First-principles data

1. HfSiO$_4$ (I4$_1$/amd), Mn at the Hf position ($\mathrm{Mn_{Hf}}$), charge -1, spin 2, about C2v symmetry, nucleus: O with 1 Si at 1.63 Å, 1 Mn at 2.10 Å and 1 Hf at 2.21 Å, 2.1 Å from the atom with the most spin, mean of 2 alike: HSE06 (remark: the sign means little, as η is near 1) C$_Q$(¹⁷O) 3.57 MHz, asymmetry parameter η 0.95
2. cubic GaP, Si at the Ga position next to Te at the P position ($\mathrm{Si_{Ga}}$–$\mathrm{Te_{P}}$), q = 0, C3v: RPBE at r2SCAN's lattice mean bond length d_Si–P from the defect Si to its 3 nearest P atoms (64-atom host supercell, 1×1×1 k-mesh) 2.304 angstrom
3. wurtzite AlN, Ta at the Al position ($\mathrm{Ta_{Al}}$), charge +1, spin 1/2, about Cs symmetry, nucleus: Al with 4 N at 1.86 to 1.90 Å, 3.2 Å from the atom with the most spin, mean of 2 alike: HSE06 (remark: the sign means little, as η is near 1) e²qQ/h of ²⁷Al -3.65 MHz, asymmetry parameter η 0.99
4. α-quartz SiO$_2$ (P3$_2$21), Al at the Si position next to Zr at the Si position ($\mathrm{Al_{Si}}$–$\mathrm{Zr_{Si}}$), total magnetization (μB): 2 for q = +1, 1 for q = 0, metastable minimum for q = 0: r²SCAN (remark: it has rearranged away from the named sites; the same atoms are lower as another defect; one charge would lose its carrier to a band; from an extrapolated curve; such values missed their lab check) E(q = +1, R$_{eq}$ of q = 0) − E(q = +1, R$_{eq}$ of q = +1) 1.32 eV
5. short-circuited Pt(111)/Hf$_{0.5}$Zr$_{0.5}$O$_2$(111)/Pt(111) capacitor with the film in the ferroelectric Pca2_1 phase, 6 cation planes thick, ordered alloy, fcc Pt strained to fit the film, abrupt single-domain model, polarization counted from cubic fluorite, with Ta in place of all the outermost cations and 1/2 O added for each outermost cation at its top interface, polarized toward the top interface: LDA on r2SCAN+rVV10 geometries (remark: the same calculation in HSE06 missed its lab check; an electrode reconstructed) E$_C$ − E$_F$ at the interface that the polarisation points away from 1.93 eV, Schottky barrier for electrons Φ$_{Bn}$ (P toward the contact) 1.73 eV, hole Schottky barrier height with polarization pointing away from the interface 2.03 eV, p-type Schottky barrier with polarisation pointing towards the interface 2.24 eV
6. 4H-SiC, P at the Si position next to Ti at the Si position ($\mathrm{P_{Si}}$–$\mathrm{Ti_{Si}}$), 4H polytype, charge 0, spin 1/2, on the quasi-cubic site of Si and the quasi-cubic site of Si, about C1 symmetry, nucleus: C with 3 Si at 1.84 to 1.85 Å and 1 Ti at 2.11 Å, 2.11 Å from the atom with the most spin: r2SCAN on HSE06 geometries (remark: in a test radical the isotropic part was over 25% off the all-electron value) ¹³C isotropic hyperfine parameter a$_{iso}$ -11.4 MHz, dipolar ¹³C hyperfine coupling constant T (A∥ = a$_{iso}$ + 2T) -0.74 MHz
7. the bcc Mo(110) / Nb-terminated A15 Nb3Al(001) junction, listed from the bottom up, matched at 12:3 surface cells, strained by up to 2.6%, close-packed rows parallel: r²SCAN (remark: an idealized interface; the two crystals' first layers interlock) interlayer separation at the Mo/Nb$_3$Al interface, Mo underneath 0.39 angstrom
8. antiparallel bilayer of CdI2-type PbCl2 midway between AbC AcB and AbC BaC stacking, stacking order: bottom → top, anions: uppercase: r2SCAN+rVV10 (remark: not checked against measurements) energy measured from that of the AbC AcB stacking sequence 28.38 meV per unit cell, van der Waals gap (distance between facing atomic planes) 2.915 angstrom
9. amorphous Ga-Zn mixed oxide with a molar Ga-to-Zn ratio of 1:1, O atom (bonded to 1 Ga and 3 Zn at 1.88 to 2.10 Å), pristine structure from quench run 4: HSE06 on r2SCAN geometries (remark: such values missed their lab check; a learned potential made the glass) electric quadrupole coupling constant C_Q of the O-17 nucleus 2.07 MHz
10. single Cu adatom at a close-packed step of Nb(110): transition-state theory on RPBE with PBEsol's prefactor (remark: the same calculation in r2SCAN+rVV10 missed its lab check on barriers; the slab's magnetism may be an artefact) jump rate per path over the step edge to the lower terrace at 25 °C 12000 s⁻¹, jump rate per path over the step edge to the lower terrace at 100 °C 510000 s⁻¹, jump rate per path over the step edge to the lower terrace at 250 °C 3.7e+07 s⁻¹, jump rate per path over the step edge to the lower terrace at 400 °C 4e+08 s⁻¹
11. (001)-oriented fluorinated monoclinic ZrO$_2$ with 7.5 bridging F per nm², recoil ejection of Zr from the surface, outward kick perpendicular to the surface on the Zr atom (4 Zr-O plus 2 Zr-F surface bonds, 1.14 Å below the top atom), 1.07 nm² supercell at 0 K: r2SCAN+rVV10 on r2SCAN geometries (remark: not checked against measurements; the free atom's calculated spin isn't the real one's) rigid dissociation energy for loss of neutral Zr (no atoms relaxed) 24.74 eV
12. a-InGaZnO (In:Ga:Zn = 2:3:1), Ga atom (bonded to 5 O; 3.25 Å from the defect) at an O vacancy (charge 0; the missing O was bonded to 2 In and 2 Ga; nearest metals Ga at 1.6 Å, In at 1.8 Å, In at 2.5 Å, Ga at 2.8 Å and Zn at 2.9 Å): LAK on r2SCAN geometries (remark: such values missed their lab check; a learned potential made the glass) quadrupole interaction constant C_Q of the ⁷¹Ga nucleus -16.8 MHz
13. ordered Mg$_{0.125}$Zn$_{0.875}$Se (F-43m), W at the Zn position ($\mathrm{W_{Zn}}$), alloy with ordered site occupancy, 4b crystallographic site with 4 adjacent selenium atoms, 2.47 Å away on average: HSE06 shortest W–Se bond length, q = +2 2.44 angstrom, W dopant offset from the lattice site at q = +2 0.03 angstrom, shortest W–Se bond length, q = +1 2.49 angstrom, W dopant offset from the lattice site at q = +1 0.16 angstrom, shortest W–Se bond length, q = 0 2.53 angstrom, W dopant offset from the lattice site at q = 0 0.06 angstrom
14. reaction Ir(hfac)(CO)2* → Ir(CF3C(O)CC(CF3)O)(CO)2* + H* on Ir(211) precovered with 1.1 hfac per nm², 1.82 nm² cell, hfac: hexafluoroacetylacetonate: harmonic transition-state theory on RPBE//rev-vdW-DF2 (remark: may be too fast, as any rise to the separated fragments isn't counted) log10 of the forward rate constant in s⁻¹ at 200 °C -1.5, log10 of the forward rate constant in s⁻¹ at 300 °C 1.0, log10 of the forward rate constant in s⁻¹ at 400 °C 2.8, common logarithm of the reaction probability per surface collision from the gas phase at 300 °C, layer blocking not included -9.1
15. amorphous In-Ga oxide (In:Ga = 1:2), In atom (bonded to 4 O; to 5 O without the defect; 2.41 Å from the defect) at an O vacancy holding two H (charge +2; as one H on metal and a hydroxyl; the missing O was bonded to 2 In and 1 Ga; nearest metals Ga at 1.9 Å, In at 2.3 Å, In at 2.4 Å, In at 3.4 Å and Ga at 3.5 Å): r²SCAN (remark: not checked against measurements; a learned potential made the glass; includes a lasting rearrangement of the glass; without the cell's charged background, about 0.2 eV higher per unit of positive charge; with the core hole its sign may differ) initial-state chemical shift of the In 1s binding energy from its mean in the defect-free film 0.72 eV, In 1s binding energy shift in the initial-state approximation, relative to the same atom without the defect 0.73 eV
16. F-43m BP containing 6.7×10²⁰ cm⁻³ of Si_B defects (1.56% of B sites), periodic neutral impurities, r2SCAN lattice of the undoped host, spin-orbit coupling neglected: HSE06 on r2SCAN geometries (remark: this method missed its lab check) E$_F$ − E$_{VBM}$ 2.094 eV, optical (conductivity) effective mass of electrons 0.374 m_e, bare plasma energy 1.57 eV
17. amorphous In-Ga-Zn oxide (In:Ga:Zn = 5:1:6), In atom (bonded to 6 O at 2.10 to 2.37 Å), defect-free, quenched sample 5: r²SCAN (remark: such values missed their lab check, which had only other elements; a learned potential made the glass) ¹¹⁵In C_Q -141 MHz, electric field gradient asymmetry parameter 0.58
18. W$_2$C (P-31m), vacancy-mediated migration of La, substitutional on the W site, paired with a W vacancy, chemical potentials limited by the elemental phases or spontaneous vacancy formation, competing compounds neglected: RPBE on r2SCAN geometries (remark: the same calculation in r2SCAN missed its lab check; diffusion in real samples may be far faster) activation energy of diffusion with equilibrium vacancies, W-rich 3.39 eV, activation energy of diffusion with equilibrium vacancies, C-rich 3.34 eV
19. the gas-phase silylation Ta((CH3)3CN)(N(CH3)2)3 + SiHCl3 → Ta((CH3)3CN)(N(CH3)2)2(SiCl3) + HN(CH3)2: PW6B95-D3(BJ)//ωB97X-D3(BJ) (remark: not checked against measurements) Δ$_r$H(298 K) 38.1 kJ/mol
20. amorphous hydrogenated silicon with 10 at.% hydrogen content (simulated as H$_{12}$Si$_{108}$), one Kr atom, at one cell's bottleneck, in a ring of 11 Si atoms, centred 0.69 Å from the nearest atom of the undisturbed glass, closest contact Kr to H 2.38 Å: transition-state theory on r2SCAN+rVV10 (remark: not checked against measurements; a learned potential made the glass; uncertain by an order of magnitude or more; a real film may be far more permeable) log10 of that cell's dilute-gas permeability in mol/(m s Pa) at 25 °C -77.4, log10 of that cell's dilute-gas permeability in mol/(m s Pa) at 200 °C -54.1, log10 of that cell's dilute-gas permeability in mol/(m s Pa) at 400 °C -42.4
21. a-InGaZnO (In:Ga:Zn = 1:2:1), Ga atom (with a share of the trapped electrons; neighbours O at 1.88, 1.89 and 1.93 Å; nearest metal Zn at 2.51 Å; 1.76 Å from the defect) at an O vacancy (charge 0; the missing O was bonded to 2 In and 1 Ga; nearest metals Zn at 1.5 Å, Ga at 1.8 Å, In at 2.2 Å, In at 2.4 Å and In at 3.7 Å): LAK ΔSCF on r2SCAN geometries (remark: not checked against measurements; a learned potential made the glass) Ga 2p core-level shift (CLS) from the mean Ga binding energy in the pristine film -0.27 eV
22. antipolar Pbca phase of HfO$_2$ with 6.25% of the cations replaced by Al, another 6.25% by Gd and 3.12% of the O atoms removed for charge compensation, zero pressure, one Hf$_{28}$Al$_2$Gd$_2$O$_{62}$ SQS: r2SCAN+rVV10 effective coordination number of O 3.3, mean bond length at O sites 2.111 angstrom
23. attack of H$_3$PO$_4$(aq) that breaks the Si–N bond of Si(OH)$_3$-NH$_2$ (a cluster representing silicon nitride), 6 extra explicit H2O, [etchant] = 1 M, associative pathway: PBE0-D3(BJ)/SMD//B3LYP-D4 (remark: this method missed its lab check; ωB97M-V's Si-N barriers are far below those from measured etch rates) free energy of activation ΔG$_{act}$ (25 °C, max. rise from reactants or any prior minimum) 28.6 kJ/mol, log₁₀(k$_{TST}$/s⁻¹) per bond (25 °C, [etchant] = 1 M) 7.8
24. Ru(0001) (clean), band of the Si-F stretch of F bonded to Ru and Si (mixed with the Si-F stretch of F bonded to Si; one mode per cell) at the reacting site before the step F* + SiF3* → SiF4 (earlier: SiF4 dissociates at its bond to F), in-plane cell area of 1.0 nm²: r2SCAN+rVV10 (remark: not checked against measurements) out-of-plane IR intensity per cell 24 km/mol
25. monoclinic P21/c phase of HfO$_2$ with 3.12 cat.% Sr, a compensating O-vacancy site fraction of 1.56% and an uncompensated one of 3.12%, zero pressure, one Hf$_{31}$SrO$_{61}$ SQS: r2SCAN+rVV10 (remark: not checked against measurements) relative energy with respect to the ferroelectric Pca2_1 phase -23.9 meV per formula unit
26. near-interface V_O for SiO$_2$ on polar 4H-SiC faces, model 3, 2.7 Å into a-SiO$_2$ from interface 1 (a-SiO$_2$ on Si-face (0001) 4H-SiC), 2 Si neighbors: HSE06 (remark: one site in one model; this method missed its lab check) Fermi contact coupling of 29Si at the atom carrying the most spin, charge state +1 -1269.6 MHz
27. W (Im-3m), diffusion of W-site Zr via W vacancies, path: the lowest for long-range travel: RPBE (remark: the same calculation in PBEsol missed its lab check) migration volume (positive if pressure raises the barrier) 0.7 Å3, rate of change of the diffusion barrier with equibiaxial tensile strain in the (110) plane, lowest value over orientations -72 meV/%, biaxial strain sensitivity of the activation energy for migration, (110) plane, tension positive, signed maximum over orientations 52 meV/%, smallest signed change in migration barrier per unit tensile strain over all orientations, uniaxial stress along [100] -10 meV/%, maximum strain derivative of the migration barrier over orientations, uniaxial stress along [100] (tensile strain positive) 2 meV/%
28. a-Si$_3$N$_4$ surface model with NH$_2$ and NH terminations (areal densities of 4.3 and 4.3 nm⁻², respectively), band of the rock of CH3 bonded to Si (the highest in wavenumber of 4 such; 3 modes per cell) at the reacting site after the step N-H* + SiMe3(NMe2) → N-SiMe3* + HNMe2, in-plane cell area of 1.2 nm²: r2SCAN+rVV10 (remark: such values missed their lab check in r2SCAN+rVV10; one small patch, and a learned potential made the glass; the product may have lower forms) intensity-weighted band center in the harmonic approximation 856 1/cm
29. hydroxylated bixbyite In2O3(111), with 3.4 bridging OH per nm², Cl atom (in AlCl2; bonded to Al) of the adsorbed product of the step O-H* + AlCl3 → O-AlCl2* + HCl, coverage 0.56 per nm²: HSE06 ΔSCF on r2SCAN+rVV10 geometries (remark: its lab check passed, but had no case like this; the product may have lower forms) Cl 2p3/2 binding energy (referenced to the vacuum level of the adsorbate-free surface, calibrated to one measured line) 203.21 eV
30. ZrB$_2$ (P6/mmm), AlB$_2$ structure, under uniaxial tensile stress along [2-1-10]: r²SCAN (remark: past the first instability in r2SCAN) lateral strain normal to both the tensile axis and [0001] at 12.5% elongation -0.2 %, lateral strain normal to both the tensile axis and [0001] at 15% elongation -0.2 %, lateral strain normal to both the tensile axis and [0001] at 17.5% elongation -0.3 %, lateral strain normal to both the tensile axis and [0001] at 20% elongation -0.5 %, lateral strain normal to both the tensile axis and [0001] at 22.5% elongation -0.6 %, lateral strain normal to both the tensile axis and [0001] at 25% elongation -0.7 %
31. SiH$_2$I adsorbed at 13.4 Si nm⁻² precoverage on the Ni-terminated δ-Ni$_2$Si(100) surface (axes b<a<c), in-plane cell area 1.05 nm²: rev-vdW-DF2 (remark: this method missed its lab check on clean surfaces; the surface itself rearranges; a pose with a barely broken bond is lower; an adsorbed state may be short-lived) change in adsorption energy relative to the clean surface (positive = weaker binding) 1.12 eV
32. amorphous HfO2 with 6.7 OH per nm², C atom (in C4H13HfN2O; bonded to 3 H and N; one of 4 alike) of the adsorbed product of the step O-Hf(NMe2)3* + H2O → O-Hf(NMe2)2(OH)* + HNMe2 (earlier: Hf(NMe2)4 binds at O-H and loses NMe2 as HNMe2), coverage 0.84 per nm²: r2SCAN+rVV10 (remark: one small patch, and a learned potential made the glass; the product may have lower forms) shortest C–H bond length 1.09 angstrom, longest C-H bond distance 1.10 angstrom, carbon–nitrogen bond length 1.47 angstrom, height relative to the topmost heavy atom of the surface before adsorption -0.3 angstrom